Calculated properties

Calculations on L12 TaCo3 in Pm-3m (-1% uniaxial strain along [001]) with LDA yield a density of states within about 0.2 eV of the Fermi level of 1.011 states/eV per atom and a mean Fermi velocity of 2.565 10⁵ m/s. With GGA-PBEsol, we obtain for TaVWC2 (tantalum vanadium tungsten carbide) in R3m a density of 12.97 g/cm³, a mean distance to the nearest neighbour of 2.104 Å, a lattice constant a of 3.018 Å, a lattice constant c of 21.41 Å and a mean distance from the Ta site to its 3 nearest neighbours of 2.137 Å.